Crystal & System & Functional & Remark & Result \\
\hline
anatase TiO2 with 1 Zr for Ti in 8 formula units & (001) film at -2% biaxial strain, space group P2 & LDA & not checked against measurements; its symmetry isn't settled & strain energy relative to the unstrained cell 24.4 meV per formula unit; mean of the two in-plane principal stresses (tension taken as positive) -5.2 GPa \\
gas-phase dissociation Sn(vinyl)4 → Sn(vinyl)3 + C2H3 & - & PBE0-D3(BJ)//ωB97X-D3(BJ) & not checked against measurements & energy required to break the bond at T = 0 K 3.13 eV \\
clean Ru(0001) & surface Ru atom (bonded to 9 Ru, and to O and C of the adsorbate; level with the adsorbate-free surface's top heavy atom) beside reacted CoCp(CO)2 (split into C6H5CoO (on Ru) and CO (on Ru)), at a coverage of 0.99/nm² & r2SCAN+rVV10 & other products may be lower & shortest Ru–Ru bond 2.57 Å; longest Ru–Ru bond 2.77 Å; distance from surface Ru to the bonded O atom of the adsorbate 2.19 Å; distance from surface Ru to the bonded C atom of the adsorbate 2.29 Å \\
phosphorus-doped 3C-SiC (F-43m) with [P_C] = 7.6×10²⁰ cm⁻³ (1.56% of that sublattice) & neutral dopants in a periodic supercell, undoped r2SCAN lattice parameters, without SOC & r2SCAN & the same calculation in HSE06 missed its lab check & Fermi level position with respect to the valence band edge (E$_F$ − E$_v$) 2.071 eV; electron optical effective mass 0.343 m_0; unscreened plasma energy ħω_p 1.74 eV \\
a-InGaZnO$_4$ obtained at a quenching rate of 3 K ps⁻¹ & O atom (bonded to 1 In, 1 Ga and 2 Zn; to 1 In, 1 Ga and 1 Zn without the defect; 2.59 Å from the defect) at interstitial H (charge -1; as H on metal; nearest metals Zn at 1.8 Å, In at 1.9 Å, Zn at 2.5 Å, In at 3.4 Å and Zn at 3.5 Å) & r2SCAN & such values missed their lab check; a learned potential made the glass; usually not the lowest form at this charge; includes a lasting rearrangement of the glass & ¹⁷O NMR quadrupolar coupling parameter C_Q 4.18 MHz; EFG tensor asymmetry 0.71 \\
non-crystalline In–Ga–Zn oxide with [In]:[Ga]:[Zn] = 3:2:1 & O atom (bonded to 2 In and 1 Ga; 3.06 Å from the defect) at interstitial H (charge -1; as a hydroxyl; nearest metals Zn at 2.6 Å, Ga at 2.6 Å, In at 2.8 Å, Ga at 2.9 Å and Zn at 3.3 Å) & r2SCAN & such values missed their lab check; a learned potential made the glass; metals trap two of the electrons, and in HSE06 such forms are almost never as stable as charge +1; includes a lasting rearrangement of the glass & ¹⁷O NMR quadrupolar coupling parameter C_Q 5.25 MHz; EFG tensor asymmetry 0.52 \\
step in which adsorbed IrHF$_5$ and adsorbed H react to give adsorbed IrF$_5$ and adsorbed H$_2$ on Al/Ir-terminated IrAl(110) & - & rev-vdW-DF2 & this method puts whole depositions too far uphill & reaction energy E$_{rxn}$, non-interacting separate adsorbates 0.22 eV \\
[TeOF$_3$(OH)$_2$]− in water & geometry: octahedral, multiplicity: 1 & ωB97M-V/SMD//B3LYP-D4 with no outer waters & - & minimum tellurium–fluorine Wiberg bond index 0.43; Te–F Wiberg bond index (highest value) 0.45; WBI for the terminal Te–oxo bond 1.02; lowest Te–OH Wiberg bond index 0.62; largest Te–hydroxide Wiberg bond order 0.63 \\
a-Al$_2$O$_3$ functionalized with OH at 7.2 groups/nm² & O atom (bonded to Mo) of intact adsorbed MoOCl4, at a coverage of 0.90/nm² & r2SCAN ΔSCF on r2SCAN+rVV10 geometries & its lab check passed, but had no case like this; one small patch, and a learned potential made the glass; the surface is metastable, as it has a lower form & initial-state contribution to the O 1s core-level shift relative to the substrate peak 2.49 eV \\
isolated neutral Be–Cr atom pair & lowest-lying state found, measured from the free-atom dissociation limit & scalar-relativistic Hartree-Fock & not checked against measurements & E$_{int}$ at R = 0.7 Å 88.83 eV; E$_{int}$ at R = 0.8 Å 53.89 eV; E$_{int}$ at R = 0.9 Å 34.07 eV; E$_{int}$ at R = 1 Å 23.07 eV; E$_{int}$ at R = 1.1 Å 16.49 eV; E$_{int}$ at R = 1.2 Å 11.96 eV \\
rutile-based superlattice of TiO$_2$ and HfO$_2$ layered parallel to the (100) plane & alternating 3 and 1 cation layers, zero stress, space group P2, axes of the ideal rutile cell & PBEsol on r2SCAN+rVV10 geometries & this method missed its lab check & ε$_∞$,aa 6.48; bb component of the electronic dielectric tensor 6.56; c-axis electronic dielectric constant 7.35 \\
Si(100)-(2×1), with one H on each dimer atom & reaction Si-H* + HfCl4 → Si-Cl* + HfHCl3 (ligand's swap with surface hydrogen), 1.18 nm² cell & r2SCAN+rVV10 & not checked against measurements & adsorption energy before reaction (negative if bound) -0.45 eV; energy of reaction between isolated reactants and isolated products 1.20 eV; E$_{rxn}$ with the gaseous product still adsorbed, relative to the separated reactants 0.51 eV; energy cost of desorbing the gaseous product from the surface 0.69 eV \\
single N-for-O substitution in an amorphous oxide with cation composition In:Ga:Zn = 1:3:2 & where the host O had bonds of 1.84 Å to Ga, 1.88 Å to Zn and 2.22 Å to In & HSE06 & a learned potential made the glass; not checked against measurements, and a related check on crystals missed; a single hole may be bound too weakly; one site in one model & correlation energy U including structural relaxation 0.32 eV \\
the fifth intermediate in the aqueous cleavage of the Si-N bond of Si(NHSiH3)2(OH)-NHSiH3 (a cluster model of silicon nitride) by water (helped by H3PO4) & 3 further explicit waters, etchant at 1 mol/L, associative path; at this point: adduct & ωB97M-V/SMD//B3LYP-D4 & - & WBI of the Si–N bond to the leaving group 0.43; intrinsic atomic orbital (IAO) charge on the Si center 1.78 e; intrinsic atomic orbital (IAO) charge of the departing nitrogen -0.93 e \\
cluster of 6 W atoms on freestanding single-layer MoS$_2$ with one S vacancy per 16 top-layer S sites & unreacted with the surface & PBEsol & the same calculation in r2SCAN+rVV10 missed its lab check; the flat form isn't level & energy of the heaped or upright form less the flat-lying form -1.72 eV \\
non-crystalline In–Ga–Zn oxide with [In]:[Ga]:[Zn] = 3:1:2 & In atom (bonded to 5 O; to 6 O without the defect; 3.38 Å from the defect) at interstitial H (charge +1; as a hydroxyl; nearest metals In at 2.4 Å, In at 2.6 Å, In at 2.8 Å, In at 2.9 Å and In at 3.4 Å) & HSE06 on r2SCAN geometries & such values missed their lab check, which had only other elements; a learned potential made the glass & QCC C_Q for In-115 216 MHz \\